Calculated properties

r2SCAN+rVV10 run on SrPoO3·H2O in P21/c, no. 14 finished: minimum oxygen–hydrogen bond distance d_min = 1.01 Å, minimum polonium–oxygen bond distance d_min = 1.98 Å, minimum strontium–oxygen bond distance d_min = 2.49 Å
r²SCAN run on La3Rh2Zn2Si4 in Immm, no. 71 finished: minimum rhodium–silicon bond distance d_min = 2.41 Å, minimum zinc–silicon bond distance d_min = 2.57 Å, minimum lanthanum–silicon bond distance d_min = 3.19 Å, minimum lanthanum–rhodium bond distance d_min = 3.21 Å
r2SCAN+rVV10 run on NaAg2PSe4 in I-42m, no. 121 finished: minimum phosphorus–selenium bond distance d_min = 2.22 Å, minimum silver–selenium bond distance d_min = 2.63 Å, minimum sodium–selenium bond distance d_min = 3.18 Å
r²SCAN run on MnCo4Ga3 in R-3m, no. 166 finished: minimum cobalt–gallium bond distance d_min = 2.42 Å, minimum manganese–cobalt bond distance d_min = 2.49 Å